DFT results

CrZr15O6N18 in R3 was studied in r²SCAN, where its bulk modulus K equals 194 GPa. L12 hafnium trialuminide was studied in GGA-PBEsol, where its bulk modulus K equals 110 GPa. Mg5TeSe3S in P1 was studied in r²SCAN, where its bulk modulus K equals 49 GPa. Within r²SCAN, K4In2O5 in P21/c is found to have a bulk modulus K of 34 GPa. Li4BH10N3 in I213 was studied in r²SCAN, where its bulk modulus K equals 24 GPa. Within r²SCAN, TiScN in F-43m is found to have a bulk modulus K of 128 GPa. Within r²SCAN, ordered Cs0.5K0.5Sc4Zr3N8 in P2/m is found to have a bulk modulus K of 178 GPa. Zn2Ti3O in P4132 was studied in r²SCAN, where its bulk modulus K equals 150 GPa. Within r²SCAN, Ru4HgTl3O14 in R-3m is found to have a bulk modulus K of 173 GPa. Ba3Au3C16 in Pmm2 was studied in r2SCAN+rVV10, where its bulk modulus K equals 101 GPa. Within GGA-PBEsol, Rh2Ru in P-3m1 is found to have a bulk modulus K of 310 GPa. Within r2SCAN+rVV10, CoFeTa2GeSb in I212121 is found to have a bulk modulus K of 200 GPa. Within r2SCAN+rVV10, SnGaRuLi in F-43m is found to have a bulk modulus K of 119 GPa. Within r²SCAN, InY3As2Te2 in P3m1 is found to have a bulk modulus K of 47 GPa. CoFeTaHfAs2 in Pmn21 was studied in r²SCAN, where its bulk modulus K equals 189 GPa. Cu6GdLa17O36 in Cm was studied in r2SCAN+U, where its bulk modulus K equals 128 GPa. Within r²SCAN, Na5AlO4 in Pmmn is found to have a bulk modulus K of 63 GPa. H2TeO4 (metatelluric acid) in P21/c was studied in r2SCAN+D4, where its bulk modulus K equals 51 GPa. Ca2Sr3As2Te2 in R-3m was studied in r2SCAN+rVV10, where its bulk modulus K equals 39 GPa. Zr4SrN5 in C2/m was studied in GGA-PBEsol, where its bulk modulus K equals 211 GPa. ordered Mg0.5Cd0.5S in I-42d was studied in r²SCAN, where its bulk modulus K equals 60 GPa. Bi8La6O21 in C2/m was studied in r²SCAN, where its bulk modulus K equals 34 GPa. Al2Ti3C2 in R-3m (no spin) was studied in r²SCAN, where its bulk modulus K equals 152 GPa. CaUSb2 in R-3m was studied in r²SCAN, where its bulk modulus K equals 50 GPa.